Relaxed structures from a DFT study of Au at the Σ3 (111)[1-10] symmetric tilt grain boundary in bcc Mo

They can include metastable forms and reference structures, such as a clean host or a free molecule. Learned potentials proposed many of the starting structures, and made any amorphous part.

A slab (AuMo119), relaxed in r2SCAN with the first 20 atoms held:
120
Lattice="8.9117 0 0 4.4559 7.7178 0 0 0 39.11" pbc="T T F"
Mo 5.629 3.098 18.113
Mo 10.085 3.098 18.113
Mo 7.857 6.957 18.113
Mo 12.313 6.957 18.113
Mo 1.177 0.522 18.783
Mo 5.633 0.522 18.783
Mo 3.405 4.381 18.783
Mo 7.861 4.381 18.783
Mo 3.335 1.945 20.019
Mo 7.791 1.945 20.019
Mo 5.563 5.804 20.019
Mo 10.019 5.804 20.019
Mo 1.04 0.786 21.205
Mo 5.496 0.786 21.205
Mo 3.268 4.644 21.205
Mo 7.724 4.644 21.205
Mo 5.498 3.351 21.928
Mo 9.954 3.351 21.928
Mo 7.726 7.21 21.928
Mo 12.182 7.21 21.928
Mo 3.404 1.796 6.502
Mo 7.86 1.797 6.502
Mo 5.632 5.655 6.502
Mo 10.088 5.655 6.502
Mo 5.633 3.087 7.222
Mo 10.088 3.087 7.223
Mo 7.86 6.946 7.223
Mo 12.316 6.946 7.223
Mo 1.177 0.513 7.932
Mo 5.633 0.513 7.932
Mo 3.405 4.372 7.932
Mo 7.86 4.372 7.932
Mo 3.405 1.802 8.953
Mo 7.861 1.802 8.953
Mo 5.633 5.66 8.953
Mo 10.089 5.66 8.953
Mo 5.633 3.087 9.841
Mo 10.089 3.087 9.841
Mo 7.861 6.946 9.841
Mo 12.317 6.946 9.841
Mo 1.177 0.517 10.789
Mo 5.633 0.517 10.789
Mo 3.405 4.376 10.789
Mo 7.861 4.376 10.789
Mo 3.405 1.804 11.691
Mo 7.862 1.804 11.691
Mo 5.633 5.663 11.691
Mo 10.089 5.663 11.69
Mo 5.634 3.088 12.614
Mo 10.089 3.088 12.615
Mo 7.861 6.947 12.615
Mo 12.318 6.947 12.615
Mo 1.178 0.515 13.51
Mo 5.634 0.515 13.509
Mo 3.406 4.374 13.509
Mo 7.862 4.374 13.509
Mo 3.407 1.8 14.42
Mo 7.862 1.8 14.42
Mo 5.634 5.658 14.42
Mo 10.09 5.659 14.42
Mo 5.635 3.089 15.32
Mo 10.091 3.088 15.32
Mo 7.863 6.947 15.32
Mo 12.319 6.947 15.32
Mo 1.176 0.523 16.22
Mo 5.631 0.524 16.221
Mo 3.404 4.383 16.221
Mo 7.859 4.383 16.221
Mo 3.407 1.801 17.154
Mo 7.863 1.801 17.154
Mo 5.635 5.661 17.154
Mo 10.091 5.66 17.153
Mo 3.264 2.073 22.863
Mo 7.724 2.072 22.863
Mo 5.493 5.935 22.863
Mo 9.95 5.933 22.864
Mo 1.042 0.782 23.799
Mo 5.498 0.779 23.794
Mo 3.268 4.641 23.794
Mo 7.727 4.641 23.793
Mo 5.494 3.358 24.672
Mo 9.95 3.357 24.683
Mo 7.72 7.218 24.683
Mo 12.179 7.218 24.683
Mo 3.274 2.075 25.584
Mo 7.714 2.075 25.584
Mo 5.494 5.921 25.584
Mo 9.95 5.929 25.584
Mo 1.039 0.783 26.496
Mo 5.495 0.783 26.498
Mo 3.266 4.643 26.497
Mo 7.724 4.643 26.498
Mo 5.495 3.358 27.419
Mo 9.951 3.354 27.402
Mo 7.721 7.217 27.402
Mo 12.181 7.217 27.402
Mo 3.266 2.07 28.326
Mo 7.724 2.07 28.326
Mo 5.495 5.93 28.325
Mo 9.951 5.93 28.332
Mo 1.039 0.783 29.256
Mo 5.495 0.779 29.261
Mo 3.263 4.643 29.259
Mo 7.727 4.643 29.258
Mo 5.496 3.355 30.12
Mo 9.951 3.335 30.156
Mo 7.705 7.224 30.155
Mo 12.198 7.224 30.155
Mo 3.287 2.075 31.12
Mo 7.704 2.076 31.12
Mo 5.496 5.905 31.123
Mo 9.951 5.926 31.068
Mo 5.496 0.709 31.869
Mo 1.04 0.785 31.878
Mo 3.204 4.677 31.866
Mo 7.787 4.677 31.867
Mo 9.952 3.329 32.618
Mo 7.704 7.222 32.617
Mo 12.199 7.221 32.616
Au 5.495 3.355 32.813

A slab (AuMo119), relaxed in r2SCAN with the first 20 atoms held:
120
Lattice="8.9117 0 0 4.4559 7.7178 0 0 0 39.11" pbc="T T F"
Mo 5.629 3.098 18.113
Mo 10.085 3.098 18.113
Mo 7.857 6.957 18.113
Mo 12.313 6.957 18.113
Mo 1.177 0.522 18.783
Mo 5.633 0.522 18.783
Mo 3.405 4.381 18.783
Mo 7.861 4.381 18.783
Mo 3.335 1.945 20.019
Mo 7.791 1.945 20.019
Mo 5.563 5.804 20.019
Mo 10.019 5.804 20.019
Mo 1.04 0.786 21.205
Mo 5.496 0.786 21.205
Mo 3.268 4.644 21.205
Mo 7.724 4.644 21.205
Mo 5.498 3.351 21.928
Mo 9.954 3.351 21.928
Mo 7.726 7.21 21.928
Mo 12.182 7.21 21.928
Mo 7.86 1.74 6.507
Mo 5.584 5.681 6.508
Mo 10.137 5.681 6.509
Mo 12.316 6.946 7.244
Mo 5.683 3.111 7.278
Mo 10.038 3.111 7.278
Mo 7.861 6.887 7.275
Mo 1.198 0.522 8.04
Mo 5.611 0.522 8.039
Mo 3.405 4.352 8.039
Mo 7.86 4.373 8.026
Mo 3.405 1.799 8.822
Mo 7.861 1.769 8.954
Mo 5.607 5.672 8.955
Mo 10.114 5.672 8.955
Mo 5.643 3.09 9.846
Mo 10.078 3.09 9.846
Mo 7.861 6.932 9.845
Mo 12.316 6.944 9.88
Mo 1.19 0.52 10.78
Mo 5.62 0.52 10.78
Mo 3.405 4.357 10.78
Mo 7.861 4.372 10.782
Mo 3.405 1.799 11.658
Mo 7.861 1.801 11.707
Mo 5.633 5.659 11.707
Mo 10.089 5.659 11.707
Mo 5.634 3.085 12.614
Mo 10.088 3.085 12.614
Mo 7.861 6.943 12.614
Mo 12.317 6.944 12.607
Mo 1.189 0.518 13.514
Mo 5.622 0.518 13.514
Mo 3.406 4.358 13.514
Mo 7.862 4.371 13.515
Mo 3.406 1.797 14.43
Mo 7.862 1.793 14.424
Mo 5.632 5.657 14.424
Mo 10.092 5.657 14.424
Mo 5.636 3.087 15.328
Mo 10.089 3.087 15.328
Mo 7.862 6.942 15.326
Mo 12.318 6.944 15.325
Mo 1.174 0.521 16.219
Mo 5.633 0.521 16.219
Mo 3.404 4.382 16.219
Mo 7.86 4.38 16.219
Mo 3.407 1.799 17.15
Mo 7.863 1.799 17.156
Mo 5.633 5.66 17.156
Mo 10.091 5.66 17.156
Mo 3.266 2.072 22.868
Mo 7.722 2.072 22.868
Mo 5.494 5.931 22.868
Mo 9.95 5.931 22.868
Mo 1.04 0.779 23.796
Mo 5.499 0.779 23.796
Mo 3.27 4.641 23.796
Mo 7.725 4.64 23.798
Mo 5.494 3.357 24.685
Mo 9.949 3.357 24.685
Mo 7.721 7.216 24.685
Mo 12.177 7.216 24.689
Mo 3.266 2.068 25.582
Mo 7.722 2.07 25.586
Mo 5.495 5.925 25.587
Mo 9.948 5.925 25.587
Mo 1.038 0.78 26.501
Mo 5.495 0.78 26.501
Mo 3.266 4.641 26.5
Mo 7.722 4.64 26.493
Mo 5.493 3.353 27.414
Mo 9.952 3.353 27.414
Mo 7.723 7.214 27.413
Mo 12.178 7.213 27.409
Mo 3.266 2.069 28.31
Mo 7.722 2.066 28.33
Mo 5.491 5.929 28.33
Mo 9.953 5.929 28.33
Mo 1.026 0.772 29.25
Mo 5.506 0.772 29.25
Mo 7.722 4.638 29.25
Mo 3.266 4.652 29.25
Mo 5.495 3.352 30.157
Mo 9.95 3.351 30.157
Mo 7.722 7.21 30.158
Mo 12.178 7.21 30.184
Mo 3.267 2.062 31.027
Mo 7.723 2.058 31.155
Mo 5.494 5.921 31.157
Mo 9.951 5.921 31.157
Mo 1.047 0.784 31.911
Mo 5.485 0.784 31.911
Mo 3.267 4.626 31.909
Mo 7.722 4.635 31.885
Mo 5.53 3.369 32.633
Mo 9.914 3.369 32.633
Mo 7.722 7.164 32.632
Mo 12.178 7.204 32.643
Au 3.266 2.059 33.734

A slab (AuMo119), relaxed in r2SCAN with the first 20 atoms held:
120
Lattice="8.9117 0 0 4.4559 7.7178 0 0 0 39.11" pbc="T T F"
Mo 5.629 3.098 18.113
Mo 10.085 3.098 18.113
Mo 7.857 6.957 18.113
Mo 12.313 6.957 18.113
Mo 1.177 0.522 18.783
Mo 5.633 0.522 18.783
Mo 3.405 4.381 18.783
Mo 7.861 4.381 18.783
Mo 3.335 1.945 20.019
Mo 7.791 1.945 20.019
Mo 5.563 5.804 20.019
Mo 10.019 5.804 20.019
Mo 1.04 0.786 21.205
Mo 5.496 0.786 21.205
Mo 3.268 4.644 21.205
Mo 7.724 4.644 21.205
Mo 5.498 3.351 21.928
Mo 9.954 3.351 21.928
Mo 7.726 7.21 21.928
Mo 12.182 7.21 21.928
Au 3.405 1.804 6.286
Mo 7.861 1.778 6.487
Mo 5.612 5.671 6.488
Mo 10.11 5.671 6.489
Mo 5.695 3.124 7.238
Mo 10.027 3.123 7.238
Mo 7.862 6.877 7.236
Mo 12.317 6.951 7.225
Mo 1.198 0.525 7.974
Mo 5.613 0.525 7.973
Mo 3.405 4.353 7.972
Mo 7.861 4.375 8.029
Mo 7.861 1.783 8.946
Mo 5.615 5.672 8.946
Mo 10.108 5.672 8.947
Mo 3.405 1.804 8.982
Mo 5.638 3.091 9.842
Mo 10.085 3.091 9.842
Mo 7.861 6.943 9.84
Mo 12.317 6.948 9.843
Mo 1.177 0.516 10.784
Mo 5.635 0.516 10.785
Mo 3.406 4.377 10.785
Mo 7.862 4.377 10.777
Mo 3.406 1.804 11.681
Mo 7.862 1.801 11.698
Mo 5.631 5.665 11.698
Mo 10.092 5.665 11.698
Mo 5.636 3.089 12.609
Mo 10.088 3.089 12.609
Mo 7.862 6.947 12.609
Mo 12.318 6.947 12.609
Mo 1.186 0.52 13.511
Mo 5.626 0.52 13.511
Mo 3.406 4.365 13.511
Mo 7.862 4.374 13.512
Mo 3.407 1.8 14.428
Mo 7.862 1.798 14.421
Mo 5.633 5.659 14.421
Mo 10.092 5.66 14.421
Mo 5.637 3.089 15.327
Mo 10.089 3.089 15.327
Mo 7.863 6.945 15.324
Mo 12.319 6.947 15.321
Mo 1.173 0.521 16.22
Mo 5.634 0.521 16.22
Mo 3.404 4.385 16.22
Mo 7.86 4.382 16.22
Mo 3.407 1.8 17.148
Mo 7.863 1.8 17.154
Mo 5.634 5.661 17.153
Mo 10.091 5.661 17.153
Mo 3.266 2.073 22.867
Mo 7.722 2.073 22.867
Mo 5.494 5.932 22.866
Mo 9.95 5.932 22.867
Mo 1.042 0.782 23.799
Mo 5.497 0.782 23.799
Mo 3.27 4.64 23.799
Mo 7.726 4.641 23.8
Mo 5.494 3.359 24.685
Mo 9.95 3.358 24.684
Mo 7.722 7.217 24.685
Mo 12.178 7.217 24.684
Mo 3.266 2.07 25.587
Mo 7.722 2.07 25.587
Mo 5.494 5.929 25.587
Mo 9.95 5.929 25.587
Mo 1.039 0.782 26.494
Mo 5.495 0.782 26.494
Mo 3.267 4.641 26.494
Mo 7.723 4.641 26.494
Mo 5.495 3.357 27.411
Mo 9.951 3.357 27.411
Mo 7.723 7.215 27.411
Mo 12.179 7.216 27.411
Mo 3.267 2.071 28.325
Mo 7.723 2.071 28.325
Mo 5.495 5.93 28.325
Mo 9.95 5.93 28.325
Mo 1.039 0.782 29.26
Mo 5.495 0.782 29.26
Mo 3.267 4.64 29.26
Mo 7.723 4.64 29.26
Mo 5.495 3.355 30.153
Mo 9.951 3.355 30.153
Mo 7.723 7.214 30.153
Mo 12.179 7.214 30.153
Mo 3.267 2.065 31.159
Mo 7.723 2.065 31.159
Mo 5.495 5.924 31.159
Mo 9.951 5.924 31.159
Mo 1.039 0.781 31.882
Mo 5.495 0.781 31.882
Mo 3.267 4.64 31.882
Mo 7.723 4.64 31.882
Mo 5.495 3.348 32.606
Mo 9.951 3.348 32.606
Mo 7.723 7.207 32.606
Mo 12.179 7.207 32.606
